DFT results

crystal	case	theory	remark	maximum of the total ionization cross section σ_ion(E) for electron collisions [Å²]	energy of the electron-impact ionisation cross-section maximum [eV]
gaseous LaF2	name: lanthanum difluoride	binary-encounter-Bethe (BEB) theory on Hartree-Fock orbitals with an ωB97M-V threshold	not checked against measurements; Hartree-Fock's electronic state may differ from DFT's	7.23	78